Computed values

DD-PBE0 on HSE06 geometries gives a substitutional Cu dopant (Cu_{Si}) in c-Si (charge -2, spin 1/2, about Cs symmetry, nucleus: Si with 4 Si at 2.36 to 2.37 Å, 3.94 Å from the atom with the most spin, mean of 2 alike) an atomic spin population (Voronoi partitioning) of 0.027 electrons.
PBEsol on HSE06 geometries gives the vacancy-vacancy pair (Va_{O}–Va_{Hf}) in HfO2 (Pca2_1, #29) (charge -1, spin 1/2, on the O site with 3 Hf at a mean 2.10 Å, about C1 symmetry, nucleus: Hf with 8 O at 2.05 to 2.71 Å, 2.71 Å from the atom with the most spin) (remark: this charge is never the stable one; the electron may be partly the host's own) an atomic spin population (Voronoi partitioning) of -0.006 electrons.